Calculated properties

Compound; Symmetry; Method; Theoretical E_g [eV]
Mg2LiAg; Fm-3m; r²SCAN+rVV10; 0.00
monoclinic La3Bi6SbAs2; C2/m; HISS+SOC; 0.00